Calculated properties

At the r2SCAN+rVV10 level, 2-atom Ni cluster on CH$_3$-covered Si(111) with full coverage of one CH$_3$ on each top-layer Si atom (lowest form found, unreacted with the surface) (remark: this method missed its lab check; an atom lies within the surface; may include a change of the surface itself; the lowest form lies wholly beneath the top layer; a much lower form may have been missed; the flat form isn't level) shows a binding energy per atom against isolated adatoms (positive if bound) of 0.01 eV, an energy to detach one atom as an isolated adatom of 0.02 eV, an energy per atom relative to the bulk metal of 0.79 eV and a binding energy per atom against free atoms (positive if bound) of 4.05 eV.

At the r2SCAN-D4/SMD//B3LYP-D4 level, the aqueous cleavage of the Ti-N bond of Ti(OOH)(OH)2-NHTi(OH)3 (a cluster model of titanium nitride in peroxide) by water (3 further explicit waters, in pure water, hydrolysis) (remark: this method missed its lab check; includes the metal's uptake of water; the metal may hold too few waters; forms with a further bridge, which can be much lower, were left out) shows a Gibbs energy of the reactant complex relative to the separated reactants (25 °C) of -12.7 kJ/mol and a Gibbs energy of the transition state relative to the separated reactants (Ti-N breaks and H transfer, 25 °C) of 3.0 kJ/mol.

At the ωB97M-V//ωB97X-D3(BJ) level, ScH$_2$Cl + BH$_3$ → ScH$_3$ + BH$_2$Cl (gas-phase ligand exchange) (remark: not checked against measurements) shows a reaction enthalpy at 298 K of 129.0 kJ/mol, a Gibbs energy of reaction at 100 °C and 1 bar of 129.3 kJ/mol, a Gibbs energy of reaction at 200 °C and 1 bar of 129.5 kJ/mol, a Gibbs energy of reaction at 300 °C and 1 bar of 129.6 kJ/mol and a Gibbs energy of reaction at 400 °C and 1 bar of 129.7 kJ/mol.

At the r²SCAN level, N_O near the a-HfO$_2$/a-InGaZn$_4$O$_7$ interface (0.8 Å into the amorphous InGaZn4O7 from interface 2, at a site bonded to 1 Hf + 1 In + 2 Zn) (remark: one site in one model; a metastable level in HSE06; the glass itself may hold the carrier; includes a wider rearrangement of the stack; the same calculation in HSE06 missed its lab check) shows a transition level above valence band of amorphous InGaZn4O7 (+1/0) of 1.21 eV.

At the HISS level, a pair made of hafnium substituting for silicon and a vacancy on the nitrogen sublattice (HfSi–VN) in beta-silicon nitride (on the N site with 3 Si neighbours at a mean 1.73 Å, net spin 0 μB at charge +1 and 1 μB at charge 0) (remark: such values missed their lab check) shows a vertical emission energy if radiative (electron capture at charge +1) of 3.06 eV, a vertical photoionization energy (electron release from charge 0) of 4.95 eV, a vertical emission energy if radiative (hole capture at charge 0) of 1.68 eV and a vertical photoionization energy (hole release from charge +1) of 3.56 eV.

At the r²SCAN level, scandium substituting for tantalum (ScTa) in ferroelectric lithium tantalate (remark: this charge state isn't settled) shows a distance from the Sc atom to its nearest neighbour, O (charge +2) of 1.96 Å, a displacement of the Sc atom from the lattice site (charge +2) of 0.27 Å, a distance from the Sc atom to its nearest neighbour, O (charge +1) of 1.95 Å, a displacement of the Sc atom from the lattice site (charge +1) of 0.51 Å, a distance from the Sc atom to its nearest neighbour, O (charge -1) of 2.02 Å and a displacement of the Sc atom from the lattice site (charge -1) of 0.11 Å.

At the level of a mean-field microkinetic model on RPBE//rev-vdW-DF2 (worse than guessing on published processes), thermal ALD of Mo on Mo(110) using MoCp2Cl2 followed by N$_2$O (doses: 10 Pa for 2 s then 100 Pa for 10 s, with 5 s purges) (remark: this model missed its lab check; the precursor already loosens a ligand as it lands; the model has no sink for the precursor's carbon, so any that stays limits growth; saturation is unsure, as dense layers rebuild the surface; no growth of Mo, with solid Mo4O11 favoured; that may be false, as this functional puts deposition too far uphill) shows a net Mo growth per cycle (200 °C) of 0.00 atoms/nm², a net Mo growth per cycle (300 °C) of 0.00 atoms/nm² and a net Mo growth per cycle (400 °C) of 0.00 atoms/nm².

According to r²SCAN, a pair made of magnesium substituting for gallium and silicon substituting for gallium (MgGa–SiGa) in monoclinic gallia (charge 0, at a 6-fold site of Ga and a 4-fold site of Ga, C1 symmetry, local vibrational mode: the highest of 4, mainly a stretch of O-Si) (remark: its lab check passed, but had no case like this) has an isotope shift of the harmonic wavenumber (³⁰Si in place of ²⁸Si at the defect's Si) of -12.1 cm-1 and an isotope shift of the harmonic wavenumber (¹⁸O in place of ¹⁶O at an O 1.63 Å from the defect's Si) of -24.0 cm-1.